First-principles data

We ran r²SCAN on the (101) surface of Rb2TeO2F4 (space group I4/m) (10.2 Å film) and found that its IP is 6.67 eV.
When the (100) surface of cesium calcium manganese chloride CsCaMnCl6 (space group C2, monoclinic) (13.8 Å thin film) is calculated with HSE12, the IP is 8.20 eV.